First-principles data

When monoclinic Ce2N2Te(20-1) surface (space group C2/m) is calculated with r2SCAN+rVV10, the surface energy is 0.8 J/m². We ran r2SCAN+rVV10 on orthorhombic Br4CsIn3(121) surface (space group Pmmn) and found that its surface energy is 0.2 J/m². We ran DFT-r2SCAN on A15 GeMo3(221) surface (space group Pm-3n) and found that its surface energy is 2.8 J/m². We ran r2SCAN+rVV10 on a (10-10) slab of hexagonal ThTe2 (thorium ditelluride) (space group P-62m) and found that its surface energy is 0.4 J/m². We ran DFT-r2SCAN on orthorhombic CuO2Pd(101) surface (space group Pmmm) and found that its surface energy is 0.9 J/m². We ran r2SCAN+rVV10 on cubic In3Te4Y(100) surface (space group Pm-3m) and found that its surface energy is 0.4 J/m². When tetragonal CaNi2Si2(001) surface (space group I4/mmm) (non-spin-polarized) is calculated with DFT-r2SCAN, the surface energy is 1.4 J/m². We ran DFT-r2SCAN on a (11-21) slab of hexagonal Ca2Si (dicalcium silicide) (space group P63/mmc) and found that its surface energy is 0.9 J/m². When tetragonal Hf2Pb(001) surface (space group I4/mmm) is calculated with r2SCAN+rVV10, the surface energy is 1.6 J/m². We ran DFT-PBE on the (001) surface of KNi5TlS2 (space group P4/mmm) (another cut, no spin) and found that its surface energy is 0.6 J/m². We ran DFT-r2SCAN on hexagonal CuLa3S7Si(20-21) surface (space group P63) and found that its surface energy is 0.8 J/m². When the (0001) surface of rhombohedral YOF (space group R-3m) is calculated with r2SCAN+D4, the surface energy is 0.6 J/m². We ran r2SCAN+rVV10 on the (0001) surface of Cu2B3N3I2 (space group P321) (another cut) and found that its surface energy is 0.3 J/m². We ran DFT-r2SCAN on the (101) surface of K4Zr6SbTe11 (space group Pm) and found that its surface energy is 0.3 J/m². When tetragonal In5Lu4Rb(001) surface (space group P4/mmm) is calculated with DFT-PBE, the surface energy is 0.2 J/m². When the (001) surface of LaPdSi3 (space group I4mm) is calculated with DFT-r2SCAN, the surface energy is 1.4 J/m². We ran DFT-PBE on tetragonal Mo2Ti(103) surface (space group I4/mmm) and found that its surface energy is 2.5 J/m². We ran DFT-r2SCAN on tetragonal CaFeIrSi2(001) surface (space group I-4m2) and found that its surface energy is 1.4 J/m². We ran DFT-r2SCAN on orthorhombic Ba2InPd2(111) surface (space group Fdd2) and found that its surface energy is 0.6 J/m². When the (151) surface of InCl (space group Cmcm) is calculated with r2SCAN+rVV10 (remark: perhaps lowered by a distortion), the surface energy is 0.2 J/m². We ran DFT-r2SCAN on the (112) surface of NbIrGe (space group Pnma) and found that its surface energy is 1.9 J/m². We ran r2SCAN+rVV10 on a (001) slab of tetragonal La2O2Te (lanthanum oxytelluride) (space group I4/mmm) (remark: may be polar) and found that its surface energy is 1.8 J/m². When CsCl-type RuZr(211) surface is calculated with r2SCAN+rVV10, the surface energy is 2.7 J/m². We ran r2SCAN+rVV10 on orthorhombic B3Cd2Ir4(001) surface (space group Amm2) and found that its surface energy is 0.9 J/m². We ran DFT-r2SCAN on trigonal AcGaGe(11-22) surface (space group P3m1) and found that its surface energy is 0.9 J/m². When tetragonal BaGa2Te4(110) surface (space group P4/nbm) is calculated with r2SCAN+rVV10, the surface energy is 0.5 J/m². We ran r2SCAN+rVV10 on trigonal CsLaSSe(0001) surface (space group P3m1) (remark: may be polar) and found that its surface energy is 1.1 J/m². We ran DFT-r2SCAN on hexagonal BaPdZn(0001) surface (space group P63/mmc) and found that its surface energy is 0.8 J/m². When trigonal N2SeTa2(0001) surface (space group P-3m1) is calculated with r2SCAN+rVV10, the surface energy is 0.6 J/m². We ran r2SCAN+rVV10 on the (111) surface of half-Heusler HfPdSn (space group F-43m) and found that its surface energy is 2.0 J/m². We ran DFT-r2SCAN on tetragonal AlSb2Ti5(001) surface (space group I4/mcm) and found that its surface energy is 1.7 J/m². When orthorhombic Ni2RaSi2(001) surface (space group Cmcm) (alternative slab cut, spin polarization off) is calculated with r2SCAN+rVV10, the surface energy is 1.1 J/m².